| formula | system | theory | lowest Γ-point phonon frequency excluding acoustic modes (imaginary reported as negative) [cm⁻¹] |
|---|---|---|---|
| NaCl-type InTe | +2.4% equibiaxial strain in (111), other strain components zero | r2SCAN | 64.98 |